binary-encounter-Bethe (BEB) theory on G0W0 levels//ωB97X-D3(BJ) gives gaseous Mg(O2CH)2 (name: bis(formato)magnesium) (remark: this method missed its lab check) a σ_max (total electron-impact ionization) of 11.8 Å².

binary-encounter-Bethe (BEB) theory on Hartree-Fock orbitals with an ωB97M-V threshold predicts that gaseous AsMe2Ph (name: dimethyl(phenyl)arsine) (remark: this method missed its lab check) has a σ_max (total electron-impact ionization) of 22.4 Å².

binary-encounter-Bethe (BEB) theory on G0W0 levels//ωB97X-D3(BJ) predicts that gaseous ScCl3(PMe3) (name: trichloro(trimethylphosphine)scandium) (remark: not checked against measurements) has a σ_max (total electron-impact ionization) of 27.0 Å² and an electron ionization (EI) cross-section peak energy of 68 eV.

binary-encounter-Bethe (BEB) theory on G0W0 levels//ωB97X-D3(BJ) predicts that gaseous GeBrI (name: bromoiodogermylene) (remark: this method missed its lab check) has a σ_max (total electron-impact ionization) of 14.0 Å².

binary-encounter-Bethe (BEB) theory on G0W0 levels//ωB97X-D3(BJ) predicts that gaseous RhCl(PF3) (name: chloro(trifluorophosphine)rhodium) (remark: not checked against measurements; a ground state's spin is unsure) has a σ_max (total electron-impact ionization) of 15.1 Å² and an electron ionization (EI) cross-section peak energy of 86 eV.

binary-encounter-Bethe (BEB) theory on G0W0 levels//ωB97X-D3(BJ) predicts that gaseous MoCpH (name: (cyclopentadienyl)hydridomolybdenum) (remark: not checked against measurements; a ground state's spin is unsure) has a σ_max (total electron-impact ionization) of 19.6 Å² and an electron ionization (EI) cross-section peak energy of 66 eV.

binary-encounter-Bethe (BEB) theory on Hartree-Fock orbitals with an ωB97M-V threshold gives gaseous Cr(C6H6)(CO)3 (name: (benzene)tricarbonylchromium) (remark: not checked against measurements; its ionization threshold is unsure) a σ_max (total electron-impact ionization) of 23.4 Å² and an electron ionization (EI) cross-section peak energy of 87 eV.

binary-encounter-Bethe (BEB) theory on Hartree-Fock orbitals with an ωB97M-V threshold predicts that gaseous POBr3 (name: tribromooxophosphorus) (remark: this method missed its lab check) has a σ_max (total electron-impact ionization) of 14.5 Å².

binary-encounter-Bethe (BEB) theory on G0W0 levels//ωB97X-D3(BJ) gives gaseous Pt(CO)3(py) (name: tricarbonyl(pyridine)platinum) (remark: not checked against measurements) a σ_max (total electron-impact ionization) of 29.7 Å² and an electron ionization (EI) cross-section peak energy of 80 eV.

binary-encounter-Bethe (BEB) theory on Hartree-Fock orbitals with an ωB97M-V threshold gives gaseous GaBr3(NHMe2) (name: tribromo(dimethylamine)gallium) (remark: this method missed its lab check) a σ_max (total electron-impact ionization) of 21.6 Å².

binary-encounter-Bethe (BEB) theory on Hartree-Fock orbitals with an ωB97M-V threshold gives gaseous Si(OH)2(OMe)2 (name: dihydroxydimethoxysilane) (remark: this method missed its lab check) a σ_max (total electron-impact ionization) of 13.9 Å².

binary-encounter-Bethe (BEB) theory on G0W0 levels//ωB97X-D3(BJ) predicts that gaseous SiMe2Ph (name: dimethyl(phenyl)silicon) (remark: this method missed its lab check) has a σ_max (total electron-impact ionization) of 24.5 Å².

binary-encounter-Bethe (BEB) theory on Hartree-Fock orbitals with an ωB97M-V threshold predicts that gaseous BCl(OH) (name: chloro(hydroxo)boron) (remark: this method missed its lab check) has a σ_max (total electron-impact ionization) of 6.55 Å².

binary-encounter-Bethe (BEB) theory on G0W0 levels//ωB97X-D3(BJ) predicts that gaseous AlH3 (name: aluminium trihydride) (remark: this method missed its lab check) has a σ_max (total electron-impact ionization) of 4.74 Å².

binary-encounter-Bethe (BEB) theory on G0W0 levels//ωB97X-D3(BJ) predicts that gaseous Y(iPr-fmd) (name: (N,N'-diisopropylformamidinato)yttrium) (remark: not checked against measurements) has a σ_max (total electron-impact ionization) of 31.0 Å² and an electron ionization (EI) cross-section peak energy of 66 eV.

binary-encounter-Bethe (BEB) theory on Hartree-Fock orbitals with an ωB97M-V threshold gives gaseous SiHF2Br (name: bromodifluorosilane) (remark: this method missed its lab check) a σ_max (total electron-impact ionization) of 8.03 Å².